water-induced Zr–N bond breaking at an oxidized zirconium nitride surface under aqueous conditions (cluster model: Zr(OH)3-NHZr(OH)3) (hydrolysis in pure water, 3 additional explicit water molecules) was studied in PBE0-D3(BJ)/SMD//B3LYP-D4 (remark: this method missed its lab check; rough, as its top isn't a saddle; the metal has fewer neighbors than in many solids, so may react far more easily than its film; the metal may hold too few waters; ωB97M-V's barriers on metals are below measured ones; forms with a further bridge, which can be much lower, were left out), where its Gibbs energy barrier at 25 °C (largest rise from the reactants or any minimum reached first) equals 45.3 kJ/mol and its log10 of the Eyring rate per bond in s⁻¹ (25 °C, in pure water) equals 4.9.